DFT results

BEEF-vdW gives the (110) surface of Sc5Co2 (space group C2/c) (10.8 Å film) a D(E) averaged from about 0.2 eV below to about 0.2 eV above E_F of 1.091 states/eV per atom. MS1 predicts that a film, in (10-11) orientation, of Pt2B (ca. 10 Å thick, outermost platinum exchanged for gold) has a D(E) averaged from about 0.2 eV below to about 0.2 eV above E_F of 0.293 states/eV per atom. r2SCAN+SOC predicts that the (110) face of V2RhPd2 (space group No. 139) (d_slab = 5.7 Å) has a D(E) averaged from about 0.2 eV below to about 0.2 eV above E_F of 1.124 states/eV per atom. r²SCAN gives the (001) face of Sr3Zn3Ga (space group No. 2) (d_slab = 14.6 Å) a D(E) averaged from about 0.2 eV below to about 0.2 eV above E_F of 0.631 states/eV per atom. r2SCAN+SOC gives the (010) face of MnP-type tungsten phosphide (space group No. 62) (d_slab = 9.7 Å) a D(E) averaged from about 0.2 eV below to about 0.2 eV above E_F of 0.509 states/eV per atom. HSE06 predicts that the (100) face of PdCu3 (space group No. 139) (d_slab = 9.2 Å) has a D(E) averaged from about 0.2 eV below to about 0.2 eV above E_F of 0.205 states/eV per atom. HSE06 gives the (101) surface of TaNb4Si3 (space group I4/mcm) (9.0 Å film) a D(E) averaged from about 0.2 eV below to about 0.2 eV above E_F of 0.396 states/eV per atom. LDA predicts that the (110) face of Pd8AgTe2 (space group No. 12) (d_slab = 7.8 Å) has a D(E) averaged from about 0.2 eV below to about 0.2 eV above E_F of 0.636 states/eV per atom. SOGGA predicts that Ti2Ni2Ga (space group P4/mbm) has a D(E) averaged from about 0.2 eV below to about 0.2 eV above E_F of 0.625 states/eV per atom. PBEsol gives a film, in (100) orientation, of LaIrGeN (~10 Å thick, indexed on the ordered crystal's axes, outermost Ir replaced by Pd) a D(E) averaged from about 0.2 eV below to about 0.2 eV above E_F of 0.398 states/eV per atom. LDA predicts that the (101) surface of Y5Sn3 (space group I4/mcm) (10.8 Å film) has a D(E) averaged from about 0.2 eV below to about 0.2 eV above E_F of 1.135 states/eV per atom. EV93 gives the (10-10) face of YbAuIn (space group No. 189) (d_slab = 20.2 Å) (remark: doubtful) a D(E) averaged from about 0.2 eV below to about 0.2 eV above E_F of 0.466 states/eV per atom. PBEsol gives Sc2ZnN (space group No. 63) a D(E) averaged from about 0.2 eV below to about 0.2 eV above E_F of 0.470 states/eV per atom. r2SCAN+rVV10 gives the (100) face of MgNi2Si2 (space group No. 139) (d_slab = 5.7 Å) a D(E) averaged from about 0.2 eV below to about 0.2 eV above E_F of 0.464 states/eV per atom. r²SCAN predicts that the (110) surface of Hf2Nb2CN3 (space group P2/m) (10.7 Å film) has a D(E) averaged from about 0.2 eV below to about 0.2 eV above E_F of 0.338 states/eV per atom. r²SCAN gives the (010) face of IrGaAl4 (space group No. 141) (d_slab = 4.2 Å) a D(E) averaged from about 0.2 eV below to about 0.2 eV above E_F of 0.435 states/eV per atom. PBEsol gives RhGaSb (space group No. 216) a D(E) averaged from about 0.2 eV below to about 0.2 eV above E_F of 0.408 states/eV per atom and an average electron speed at the Fermi level of 7.487 10⁵ m/s. rev-vdW-DF2 predicts that the (11-20) face of SrMgPd4Sn2 (space group No. 166) (d_slab = 4.5 Å) (remark: doubtful) has a D(E) averaged from about 0.2 eV below to about 0.2 eV above E_F of 0.525 states/eV per atom. r2SCAN+D4 gives the (11-20) face of Cu2Al3 (space group No. 164) (d_slab = 8.2 Å) (remark: doubtful) a D(E) averaged from about 0.2 eV below to about 0.2 eV above E_F of 0.226 states/eV per atom. LDA predicts that the (110) face of CrMn2Si (space group No. 225) (d_slab = 5.9 Å) (remark: doubtful) has a D(E) averaged from about 0.2 eV below to about 0.2 eV above E_F of 0.895 states/eV per atom, a spin polarisation near the Fermi level of -19.26 % and a maximum site-projected spin moment of 1.424 μB. BEEF-vdW predicts that the (001) face of Sc4AsSe4 (space group No. 87) (d_slab = 5.4 Å) has a D(E) averaged from about 0.2 eV below to about 0.2 eV above E_F of 0.609 states/eV per atom. HSE06 gives the (100) surface of Y2Pt2In (space group P4/mbm) (11.5 Å film) (remark: doubtful) a D(E) averaged from about 0.2 eV below to about 0.2 eV above E_F of 0.450 states/eV per atom. HSE06 gives W3B2 (space group P4/mbm) a D(E) averaged from about 0.2 eV below to about 0.2 eV above E_F of 0.338 states/eV per atom. HSE06 gives the (10-10) face of SrAgIn (space group No. 189) (d_slab = 6.7 Å) (remark: doubtful) a D(E) averaged from about 0.2 eV below to about 0.2 eV above E_F of 0.434 states/eV per atom. MGGAC predicts that In6Sn (space group No. 148) has a D(E) averaged from about 0.2 eV below to about 0.2 eV above E_F of 0.443 states/eV per atom. HISS gives the (110) surface of Mg3ZrAu2 (space group Pmc21) (8.1 Å film) a D(E) averaged from about 0.2 eV below to about 0.2 eV above E_F of 0.451 states/eV per atom. LDA gives the (101) face of gamma-zirconium monohydride (d_slab = 10.8 Å) a D(E) averaged from about 0.2 eV below to about 0.2 eV above E_F of 0.727 states/eV per atom. r²SCAN predicts that the (010) face of Ru2Co3Ni2 (space group No. 8) (d_slab = 7.1 Å) has a D(E) averaged from about 0.2 eV below to about 0.2 eV above E_F of 0.954 states/eV per atom, a spin polarisation near the Fermi level of -39.52 % and a maximum site-projected spin moment of 2.155 μB. r2SCAN+SOC gives Sc3Ga4Ge2 (space group No. 189) a D(E) averaged from about 0.2 eV below to about 0.2 eV above E_F of 0.392 states/eV per atom. r²SCAN gives MnFe5Co2 (space group No. 35) a D(E) averaged from about 0.2 eV below to about 0.2 eV above E_F of 0.658 states/eV per atom, a spin polarisation near the Fermi level of -56.47 % and a maximum site-projected spin moment of 3.534 μB. BEEF-vdW gives the (010) face of Co2Pt6Ni (space group No. 69) (d_slab = 11.2 Å) a D(E) averaged from about 0.2 eV below to about 0.2 eV above E_F of 1.048 states/eV per atom, a spin polarisation near the Fermi level of -55.20 % and a maximum site-projected spin moment of 2.032 μB. r2SCAN+SOC predicts that the (10-11) face of WRh3 (space group No. 194) (d_slab = 6.4 Å) has a D(E) averaged from about 0.2 eV below to about 0.2 eV above E_F of 1.122 states/eV per atom.